Computed values

According to PBE+D3(BJ), TaMoS₄ in P-6m2, #187 (under biaxial strain of +1% in the (0001) plane, other dimensions fixed) has a softest optical mode frequency at q = 0 (negative if unstable) of 25.95 cm-1.